scalar-relativistic PBE0 predicts that an isolated neutral Mg–Mg atom pair (lowest-energy state found, with respect to the isolated atoms) (remark: not checked against measurements) has an interaction energy (2.4 Å apart) of 1.025 eV, an interaction energy (2.6 Å apart) of 0.496 eV, an interaction energy (2.8 Å apart) of 0.189 eV, an interaction energy (3 Å apart) of 0.020 eV and an interaction energy (3.25 Å apart) of -0.078 eV.
scalar-relativistic MP2 gives an isolated neutral Mg–Ni atom pair (lowest-energy state found, with respect to the isolated atoms) (remark: not checked against measurements) an interaction energy (0.45 Å apart) of 903.5 eV, an interaction energy (0.5 Å apart) of 663.3 eV, an interaction energy (0.6 Å apart) of 381.2 eV, an interaction energy (0.7 Å apart) of 232.1 eV, an interaction energy (0.8 Å apart) of 141.7 eV and an interaction energy (0.9 Å apart) of 84.93 eV.
scalar-relativistic r²SCAN predicts that an isolated neutral Kr–Os atom pair (lowest-energy state found, with respect to the isolated atoms) (remark: not checked against measurements) has an interaction energy (0.8 Å apart) of 576.7 eV, an interaction energy (0.9 Å apart) of 358.0 eV and an interaction energy (1 Å apart) of 225.6 eV.
scalar-relativistic PBE0 predicts that an isolated neutral S–Tc atom pair (lowest-energy state found, with respect to the isolated atoms) (remark: not checked against measurements) has an interaction energy (0.6 Å apart) of 727.4 eV, an interaction energy (0.7 Å apart) of 444.3 eV, an interaction energy (0.8 Å apart) of 277.3 eV, an interaction energy (0.9 Å apart) of 171.6 eV, an interaction energy (1 Å apart) of 104.8 eV and an interaction energy (1.1 Å apart) of 64.52 eV.